{"formula": "KPt2B", "sg": "P4/mmm", "xc": "r²SCAN+rVV10", "E_f [eV per atom]": -0.2}
{"formula": "La8ZnGa16O35", "sg": "C2/m", "xc": "hybrid DFT (HSE06)", "theoretical fundamental gap including spin–orbit effects [eV]": 1.25, "D_calc [g/cc]": 5.84, "energy above the convex hull of competing phases [meV per atom]": 163}
{"formula": "Ti10Bi3O5", "sg": "C2/m", "xc": "DFT (r2SCAN)", "E_f [eV per atom]": -1.6}
{"formula": "OsPt3Si2", "sg": "P-4m2", "case": "(110) facet", "xc": "DFT (r2SCAN)", "surface energy [J/m2]": 2.1}